DFT results

Ge(111), with one H on each top Ge atom, reaction Ge-H* + ZnEt2 → Ge-ZnEt* + C2H6 (ligand exchange on a hydrogen-ended surface), 1.25 nm² supercell by transition-state theory on rev-vdW-DF2//r2SCAN+rVV10 (remark: not checked against measurements) -> log10 of the surface reaction rate constant in s⁻¹, starting from the adsorbed state, at 300 °C 3.9, log10 of the surface reaction rate constant in s⁻¹, starting from the adsorbed state, at 400 °C 5.2
clean, OH-free siloxane surface of α-quartz SiO2(0001), reaction ZrCl4 → ZrCl3* + Cl* (dissociative adsorption), cell area 1.44 nm² by transition-state theory on rev-vdW-DF2//r2SCAN+rVV10 (remark: r2SCAN+rVV10 missed its lab check on barriers; may be largely strain) -> base-10 logarithm of the forward reaction rate constant (s⁻¹) from the adsorbed complex at 300 °C -20.6, base-10 logarithm of the forward reaction rate constant (s⁻¹) from the adsorbed complex at 400 °C -15.8
(0001) surface of β-Si3N4 terminated by NH2 (6.0 nm⁻²) and NH (6.0 nm⁻²), etch step (*N)2(*NH)Si(SH) + HCl(g) → (*N)2(*NH)SiCl + H2S(g) (HCl replacing SH), cell area 1.50 nm² by transition-state theory on r2SCAN+rVV10 (remark: this method missed its lab check on barriers; a higher saddle may lie on the way; a lower path may exist; a proton is already shared or passed in the adsorbed state; the saddle may be that of another motion) -> log10 k (k in s⁻¹, reaction from the adsorbed state, 25 °C) -21.9, log10 k (k in s⁻¹, reaction from the adsorbed state, 250 °C) -6.4, log10 k (k in s⁻¹, reaction from the adsorbed state, 600 °C) 2.0
amorphous HfO2 with 6.7 OH per nm², reaction O-Hf(C5H5)(NMe2)2* + H2O → O-Hf(C5H5)(NMe2)(OH)* + HNMe2 (co-reactant's ligand exchange; following O-H* + HfCp(NMe2)3 → O-Hf(C5H5)(NMe2)2* + HNMe2; the grafted Hf is bonded to one O and one OH of the surface), 1.19 nm² cell by transition-state theory on rev-vdW-DF2//r2SCAN+rVV10 (remark: r2SCAN+rVV10 missed its lab check on barriers; a higher saddle may lie on the way; one patch of a glass that a learned potential made; the barrier may be largely the molecule's release from another site) -> log10 of the surface reaction rate constant in s⁻¹, starting from the adsorbed state, at 300 °C 6.9, log10 of the surface reaction rate constant in s⁻¹, starting from the adsorbed state, at 400 °C 7.7
Si(100)-2×1 slab with the dangling bond of every dimer atom saturated by one H, reaction Si-H* + SiH2Me2 → Si-SiHMe2* + H2 (ligand exchange on a hydrogen-ended surface), cell area 1.18 nm² by transition-state theory on r2SCAN+rVV10 (remark: not checked against measurements) -> base-10 logarithm of the forward reaction rate constant (s⁻¹) from the adsorbed complex at 300 °C -7.0, base-10 logarithm of the forward reaction rate constant (s⁻¹) from the adsorbed complex at 400 °C -4.0
fluorinated α-Al2O3(0001), θ(F) = 10.2 nm⁻², ligand transfer F* + AlH(CH3)2 → H* + AlF(CH3)2, which hands H to a top Al atom (originally bonded to 2 O and 2 F), 1.37 nm² supercell by transition-state theory on RPBE//r2SCAN+rVV10 (remark: r2SCAN+rVV10 missed its lab check on barriers; a higher saddle may lie on the way; a lower path may exist; the products lie above the transition state; the saddle may be that of another motion; the starting site has a lower form) -> log10 of the surface reaction rate constant in s⁻¹ at 150 °C, from the adsorbed state 8.8, log10 of the surface reaction rate constant in s⁻¹ at 250 °C, from the adsorbed state 9.4, log10 of the surface reaction rate constant in s⁻¹ at 350 °C, from the adsorbed state 9.9
otherwise bare InAs(110), reaction Cl* + H* → HCl(g) (recombinative desorption) at two bonded surface atoms (In-Cl and As-H), 1.57 nm² supercell by transition-state theory on RPBE//r2SCAN+rVV10 (remark: r2SCAN+rVV10 missed its lab check on barriers) -> log₁₀ of the first-order rate constant for barrier crossing at 400 °C, in s⁻¹ 4.8, log₁₀ of the first-order rate constant for barrier crossing at 550 °C, in s⁻¹ 6.3, log₁₀ of the first-order rate constant for barrier crossing at 700 °C, in s⁻¹ 7.3
H-covered Ge(001)-2×1, reaction H* + H* → H2(g) (recombinative desorption) at neighbouring atoms of two dimers in one row (Ge-H and Sn-H), 2.56 nm² cell by transition-state theory on HSE06-D3(BJ)//r2SCAN+rVV10 with a ωB97M-V cluster correction (remark: r2SCAN+rVV10 missed its lab check on barriers) -> log₁₀ of the first-order rate constant for barrier crossing at 300 °C, in s⁻¹ -2.8, log₁₀ of the first-order rate constant for barrier crossing at 400 °C, in s⁻¹ -0.5, log₁₀ of the first-order rate constant for barrier crossing at 500 °C, in s⁻¹ 1.3